Computed values

Crystal & Space group & Case & expt. & Method & Remark & Result \\
\hline
WSi2C3 & - & (010) slab, thickness ≈ 14 Å, indices referred to the ordered cell, Sn substituted for the outermost C & - & HISS & - & work function Φ 4.15 eV \\
RbMnVBr6 & P312 & (11-20) surface, 13.3 Å film & - & HSE06 & - & net spin moment 0.78 μB per atom \\
Sr2BiSbO6 & R3 & - & - & EV93 & - & average high-frequency dielectric constant 4.155; directionally averaged long-wavelength refractive index 2.038; birefringence Δn (n_e − n_o) -0.180 \\
Zn2SSe & Pmc21 & - & - & HSE06@PBE & - & calculated E_gap 2.83 eV \\
CuAgSr2As2 & Amm2 & - & - & r2SCAN & - & average volume per atom 23.8 A^3/atom \\
MgSc2In & Cmcm & Zn substituting for In, 1 in 12 & - & PBEsol & - & near-Fermi-level density of states (DOS, window half-width ≈ 0.4 eV) 0.806 states/eV per atom \\
Al4GaAg3La2 & P-4m2 & neutral vacant Al site (site 3 of 3), 30 atoms per supercell, pure elements as reference & - & r2SCAN+SOC & doubtful: it includes the strain energy of another functional's geometry & ΔE_f 1.54 eV \\
α-V2O5 & Pmmn & - & band gap = 2.2 eV (indirect) & HSEsol & - & calculated E_gap 3.37 eV \\
corundum-type Ti2O3 & R-3c & Sc substitutional on Ti, 1 out of 16 & - & r2SCAN+rVV10 & - & substitution energy E_sub -1.31 eV \\
CuSrBaSb & F-43m & - & - & LDA & - & calculated E_gap 0.26 eV \\
MgCa2S3 & P-3m1 & Li substitutional on Mg, 1 out of 4 & - & PBEsol & doubtful: the moment doesn't fit the electron count, so bands are partly filled on this k-mesh & net spin magnetic moment per cell 0.623 μ_B; largest atomic spin magnetic moment 0.057 μ_B \\
Al3Fe & P42/mnm & Ru substitutional on Fe, 1 out of 8 & - & LDA & doubtful: it includes the strain energy of another functional's geometry & substitution energy E_sub -0.16 eV \\
(101)-oriented PtNb2 surface & I4/mcm & 12.0 Å thick film & - & MACE-MPA-0 (machine-learned potential) & - & surface energy per unit area 2.02 J/m^2 \\
(110)-oriented SnAgSb surface & F-43m & 7.1 Å thick film & - & HISS & - & EA 4.30 eV \\
TaMoN2 & P-3m1 & - & - & HSE06 & - & calculated E_gap 0.00 eV \\
SnTi2ZrS8 & P3m1 & neutral Sn on the S site (site 1 of 8), 36-atom supercell & - & LDA & - & net spin magnetic moment per cell 0.000 μ_B; largest atomic spin magnetic moment 0.000 μ_B \\
Sn5Mg3O8 & Cmm2 & atomically thin sheet, 1 layer thick & - & HLE17 & - & electron band mass 0.71 mₑ \\
BiCa4Te2I & I4/mmm & Sn substitutional on Bi, 1 out of 4 & - & PBEsol & doubtful & net spin magnetic moment per cell 0.250 μ_B; largest atomic spin magnetic moment 0.078 μ_B \\
(100)-oriented Zn5Ag4 surface & I4/mmm & 16.5 Å thick film & - & LDA & - & work function Φ 3.97 eV \\
(100)-oriented Ga5HfMg2 surface & I4/mmm & 8.0 Å thick film & - & HSE06 & - & work function Φ 4.14 eV \\
AlTi8 & I4/mmm & - & - & PBEsol & without LO-TO splitting & highest-frequency Γ mode without LO–TO splitting 302 cm^-1 \\
(001)-oriented PtScGe surface & Pnma & 7.4 Å thick film & - & r2SCAN & - & near-Fermi-level density of states (DOS, window half-width ≈ 0.2 eV) 0.470 states/eV per atom \\
(001)-oriented FeLa3C3 surface & Cmcm & 10.9 Å thick film & - & HSE06 & doubtful: it includes the strain energy of another functional's geometry & surface energy per unit area 0.94 J/m^2 \\
InYBi2O6 & Pc & - & - & r2SCAN-L & - & calculated E_gap 3.21 eV \\